Calculated properties

| Formula | Space group | Method | Remark | Result |
|---|---|---|---|---|
| indium(II) telluride | No. 160 | r2SCAN+rVV10 | - | percent change in lattice parameter a per 1% change in volume 0.19; Δc/c0 in percent at a ΔV/V0 of 1% 0.61 |
| Fe₂Al₅ | No. 194 | DFT (r2SCAN) | - | percent change in lattice parameter a per 1% change in volume 0.33; Δc/c0 in percent at a ΔV/V0 of 1% 0.34 |
| ScFe₆Ge₄ | No. 166 | DFT (r2SCAN) | - | percent change in lattice parameter a per 1% change in volume 0.34; Δc/c0 in percent at a ΔV/V0 of 1% 0.32 |
| PrMgPt | P-62m | DFT (r2SCAN) | - | percent change in lattice parameter a per 1% change in volume 0.38; Δc/c0 in percent at a ΔV/V0 of 1% 0.25 |
| orthorhombic dimanganese boride | No. 70 | DFT (r2SCAN) | In frozen waves, with the same functional and other k-points, the mode nearest to the one at 73 cm⁻¹ lies at 84, so that frequency is doubtful | percent change in lattice parameter a per 1% change in volume 0.30; relative change in lattice constant b (%) for a volume expansion of 1% 0.34; Δc/c0 in percent at a ΔV/V0 of 1% 0.36 |
| alpha-La₂W₂O₉ | - | DFT (r2SCAN) | - | percent change in lattice parameter a per 1% change in volume 0.17; relative change in lattice constant b (%) for a volume expansion of 1% 0.54; Δc/c0 in percent at a ΔV/V0 of 1% 0.25 |
| Ba2Pt | R-3m | r2SCAN+rVV10 | - | percent change in lattice parameter a per 1% change in volume 0.15; Δc/c0 in percent at a ΔV/V0 of 1% 0.71 |
| Sc₅As₄Te | No. 71 | DFT (r2SCAN) | - | percent change in lattice parameter a per 1% change in volume 0.32; relative change in lattice constant b (%) for a volume expansion of 1% 0.34; Δc/c0 in percent at a ΔV/V0 of 1% 0.33 |